Calculated properties

* HfZrCN (space group R3m), neutral hafnium antisite on the zirconium site, 28 atoms/cell: PBE average outward breathing displacement of the defect's nearest neighbours -0.022 Å, largest displacement magnitude among host-lattice atoms 0.028 Å
* Nb4ZrHf3N8 (space group P-6m2), neutral zirconium antisite on the hafnium site, 32 atoms/cell: r2SCAN average outward breathing displacement of the defect's nearest neighbours 0.021 Å, largest displacement magnitude among host-lattice atoms 0.021 Å
* AlBNSb (space group R3m), neutral boron monovacancy, 28 atoms/cell: PBEsol average outward breathing displacement of the defect's nearest neighbours 0.232 Å, largest displacement magnitude among host-lattice atoms 0.232 Å
* Mg2BeS2Se (space group P3m1), neutral selenium antisite on the sulfur site (next to 3 Be and 1 Mg), 24 atoms/cell: r2SCAN average outward breathing displacement of the defect's nearest neighbours 0.084 Å, largest displacement magnitude among host-lattice atoms 0.115 Å